1. Cu2CdGeSe4 (C2): SevenNet-l3i5 (machine-learned potential) energy relative to the ordered I-42m structure 9.196 meV atom⁻¹
2. BC2V6 (R-3, no. 148): r²SCAN N(E) within ~0.2 eV of EF 0.714 states/eV per atom
3. Al4CuLa2Pd3 (P-4m2, no. 115): r²SCAN E_form -0.78 eV per atom
4. Li2MgS4Si (I-4, no. 82), +2% biaxial strain in the (001) plane: PET-MAD-S 1.6 (machine-learned potential) atomic volume 20.5 Å3/atom
5. GaLiPtZr (F-43m, no. 216): MACE-MPA-0 (machine-learned potential) E_form -0.83 eV per atom
6. Mg4Pb3S6Se (R3m): vdW-DF3-opt1 E_form -1.01 eV per atom
7. Au4Mg3Mn (I4/mmm, no. 139): PBEsol+SOC magnetic moment per atom 0.50 μB per atom
8. AgAl5 (P4/mmm, no. 123): MS2 N(E) within ~0.2 eV of EF 0.350 states/eV per atom
9. CoSn2 (I4/mcm), +2% uniaxial strain along [100]: PBEsol+DMFT calculated E_gap 0.00 eV
10. AlBiS (Cmc2_1, no. 36): SOGGA N(E) within ~0.2 eV of EF 0.126 states/eV per atom
11. Mn6O (P-31m): GGA-PBEsol atomic volume 9.8 Å3/atom
12. C2LiNiO6 (R-3, no. 148): vdW-DF-C09 magnetic moment per atom 0.10 μB per atom
13. Al2GaMn (P6_3/mmc, no. 194), spins up-down-up-down: r²SCAN N(E) within ~0.4 eV of EF 0.489 states/eV per atom, maximum local spin moment 2.432 μ_B
14. Ta3FeCo7Sn (R3m), at 12 GPa: GGA-PBEsol N(E) within ~0.4 eV of EF 1.231 states/eV per atom, DOS spin polarization near EF -17.88 %, maximum local spin moment 1.359 μ_B
15. CuMg4Pd3 (R-3m, no. 166): PET-OMat-S (machine-learned potential) C44 20.40 GPa, Poisson's ratio νH in the Hill approximation 0.389, isotropic aggregate VP 4.288 km/s, vt (polycrystal) 1.829 km/s, Debye temperature ΘD from the average sound velocity 243.9 K
16. Ba3Ge2Si2 (Immm, no. 71): r²SCAN (remark: without LO-TO splitting) highest optical phonon frequency at Γ 379 cm-1
17. WMnGaC (P-6m2): TASK N(E) within ~0.2 eV of EF 0.433 states/eV per atom, DOS spin polarization near EF -10.16 %, maximum local spin moment 2.793 μ_B
18. Cl3CsLi2 (P-4m2, no. 115), on the lattice of CsLi2Br3: r²SCAN (remark: doubtful) harmonic average of the effective mass of holes over crystal directions 3.921 m0
19. AlLa2MnO6 (P4/mmm, no. 123): LAK N(E) within ~0.2 eV of EF 0.156 states/eV per atom, DOS spin polarization near EF 100 %, maximum local spin moment 3.712 μ_B
20. FeLuNO (P4/mmm, no. 123): HSEsol minimum optical phonon frequency ω_min at the Γ point (imaginary modes negative) 55.70 cm-1
21. ordered MnSi0.5Ge0.5 (P2_1, no. 4), +1.6% biaxial strain in the (001) plane: PET-OMat-S (machine-learned potential) strain energy per atom 4.907 meV atom⁻¹, mean biaxial stress (tension positive) 3.731 GPa
22. AlNb2Ru4Ti (R-3m, no. 166): PET-OMat-S (machine-learned potential) minimum optical phonon frequency ω_min at the Γ point (imaginary modes negative) 122.2 cm-1
23. Hf2S4Se2Sn (P3m1, no. 156), +1.5% biaxial strain in the (0001) plane: r2SCAN+rVV10 calculated lowest direct band-gap energy E_dir 1.697 eV
24. CdPbSe4Zn (I-4, no. 82), on the lattice of CdZnSnSe4: GGA-PBEsol (remark: doubtful: the gap is so narrow that the bands may be inverted) conduction-band effective mass 0.05 m0